DFT results

crystal & symmetry & functional & result \\
\hline
AmO$_{14}$P$_4$V$_2$ & P$\bar{1}$ & r2SCAN+U & atomic volume 12 Å³/atom \\
BaMgMnTe$_3$ & Cmcm & r2SCAN+rVV10 & average volume of barium atoms by Bader partitioning 28.4 Å³; average volume of magnesium atoms by Bader partitioning 7.0 Å³; average volume of manganese atoms by Bader partitioning 15.2 Å³; average volume of tellurium atoms by Bader partitioning 44.9 Å³ \\
AgBaF$_4$ & I4/mcm & r²SCAN & in-plane (ab) hole effective mass 16 m0 \\
AlMgZn$_{11}$ & C2/m & r²SCAN & absorptive part of the interband relative permittivity at 3 eV 11; absorptive part of the interband relative permittivity at 5 eV 2.0 \\
CoC$_4$O$_4$·6H$_2$O & P2$_1$/c & r2SCAN+U+rVV10 & E$_{hull}$ 121 meV/atom; theoretical density 2.03 g/cc \\
MoNb$_{14}$Ti & Cmmm & r²SCAN & closest Nb–Mo contact distance 2.78 Å; closest Nb–Nb contact distance 2.83 Å; closest Ti–Nb contact distance 2.83 Å \\
AgBr$_8$PbSn$_2$ & P2/m & r2SCAN+rVV10 & closest Ag–Br contact distance 2.73 Å; closest Sn–Br contact distance 2.83 Å; closest Pb–Br contact distance 2.97 Å \\
AgPPd$_4$ & C2/c & r²SCAN & absorptive part of the interband relative permittivity at 3 eV 10; absorptive part of the interband relative permittivity at 5 eV 6.5 \\